First-principles data

Q: What does PET-OMat-S (machine-learned potential) give for MoAl$_2$ (Fm$\bar{3}$m, #225)?
A: The lowest optical phonon frequency at Γ (imaginary shown as negative) is 252.2 cm⁻¹.

Task: estimate the PBE result for Hf$_2$ZrTiO$_8$ (Pmm2, #25) (+2% biaxial strain in the (001) plane).
Answer: maximum first-shell bond length around zirconium 2.095 Å and out-of-plane strain normal to (001) -3.112 %

Q: What does LDA give for AuPd$_2$NiSi$_4$ (Pm, #6)?
A: The N(E) within ~0.4 eV of E$_F$ is 0.345 states/eV per atom.

Task: estimate the PBEsol result for CaPbSn$_2$O$_6$ (Pmm2, #25) (remark: without LO-TO splitting).
Answer: ω$_{max}$(Γ) 755 cm⁻¹

Task: estimate the PW91 result for a sheet of Al2SeS (remark: doubtful).
Answer: VBM depth below vacuum 6.08 eV

Q: What does r²SCAN give for 15R-SiC (remark: doubtful: it includes the strain energy of another functional's geometry)?
A: The enthalpy of formation is -0.36 eV/atom.
In experiments on SiC (R3m), the formation enthalpy is -65.6 kJ/mol, or -0.34 eV/atom (15R, 298 K).

Q: What does TPSS give for Ti$_3$Mo$_3$Al$_2$C$_4$ (P3m1, #156)?
A: The N(E) within ~0.4 eV of E$_F$ is 0.487 states/eV per atom.

Task: estimate the PBE result for CuO (P4$_2$/mmc, #131) (at 2 GPa).
Answer: lattice constant a 2.939 Å, c-axis length 5.173 Å, density 5.912 g/cm³, mean distance to the closest neighbouring atom 1.958 Å, shortest O nearest-neighbour distance 1.958 Å and maximum first-shell bond length around oxygen 1.958 Å
In experiments on CuO (C2/c) at ambient pressure, the density is 6.4 g/cm³ (293 to 298 K).